First-principles data

We ran HISS on Fe2CoNi (11-20) in R3m, #160 (6.2-Å-thick slab) and found that its theoretical energy gap is 0.0 eV.

We ran optB88-vdW on Ag3SF2 (010) in Immm, #71 (4.9-Å-thick slab) and found that its theoretical energy gap is 0.0 eV.

We ran HISS on Ga4BP4Sb (11-20) in R3m, #160 (7.6-Å-thick slab) and found that its theoretical energy gap is 1.2 eV.

When the (10-10) surface of Sc2Zn3Al in P63/mmc (13.6 Å film) is calculated with DFT-PBEsol, the theoretical energy gap is 0.0 eV.

We ran DFT-HSE06 on MgAuZn2 (100) in I4/mmm, #139 (4.0-Å-thick slab) and found that its theoretical energy gap is 0.0 eV.

When SrMgAu2Ge2 (11-20) in P-3m1, #164 (6.6-Å-thick slab) is calculated with DFT-HSE06, the theoretical energy gap is 0.0 eV.

When MnP-type PdSn (110) (6.6-Å-thick slab) is calculated with DFT-r2SCAN, the theoretical energy gap is 0.0 eV. As measured, bulk PdSn (B31, Pnma) has a band gap of 0 eV (a metal, no gap).

When the (100) surface of La2Au2Ga in P4/mbm (3.9 Å film) is calculated with DFT-HSE06, the theoretical energy gap is 0.0 eV.

When CaCu2Al (11-20) in R3m, #160 (8.3-Å-thick slab) is calculated with rev-vdW-DF2, the theoretical energy gap is 0.0 eV.

When LaRhPdIn2 (100) in P4/nmm, #129 (9.1-Å-thick slab) is calculated with DFT-r2SCAN, the theoretical energy gap is 0.0 eV.

When a sheet of TiSnPtSe6 in P312, #149 (2-layer) is calculated with DFT (LDA), the theoretical energy gap is 0.2 eV.

We ran SOGGA on YPtSn (10-10) in P-62m, #189 (6.4-Å-thick slab) and found that its theoretical energy gap is 0.0 eV.

When Fe3Al2 in Fdd2, #43 is calculated with HISS, the theoretical energy gap is 0.0 eV.

We ran DFT-HSE06 on Ag2V3S6Te (10-10) in P-62m, #189 (9.4-Å-thick slab) and found that its theoretical energy gap is 0.0 eV.

We ran DFT-HSE06 on NiTi2O5 (001) in Cmcm, #63 (14.8-Å-thick slab) and found that its theoretical energy gap is 3.4 eV.

We ran DFT-PBEsol on the (11-20) surface of Ca2NH in R-3m (7.1 Å film) and found that its theoretical energy gap is 1.4 eV.

When rutile MgF2 is calculated with DFT-HSE06, the theoretical energy gap is 9.4 eV. In experiments on it, the band gap is 12.2 eV.

When the (100) surface of SrMg2AuGa in I4mm (6.6 Å film) is calculated with DFT-HSE06, the theoretical energy gap is 0.0 eV.

We ran revTPSS on MgSn4Te5 (11-20) in R-3m, #166 (8.8-Å-thick slab) and found that its theoretical energy gap is 1.0 eV.

When a (100) film of KLiS (~13 Å thick) is calculated with DFT-HSE06, the theoretical energy gap is 3.4 eV.

When Ta3MoSi2 in Fmm2, #42 is calculated with DFT-HSE06, the theoretical energy gap is 0.0 eV.

When Co2Ag3Al2 in P-1, #2 is calculated with DFT-r2SCAN, the theoretical energy gap is 0.0 eV.

We ran MS-B86bl on Ta2Ni2GeSi in Pmc21, #26 and found that its theoretical energy gap is 0.0 eV.

When Fe2Co2Ge (0001) in R-3m, #166 (8.2-Å-thick slab) is calculated with DFT (LDA), the theoretical energy gap is 0.0 eV.